tetragonal Ga4Sb3As in I-42m, Mg at the Ga position (Mg_Ga) by the study of a defect (r2SCAN+rVV10, against HSE06's band edges) → defect's formation energy in mid-gap, under the growth that favours it 0.53 eV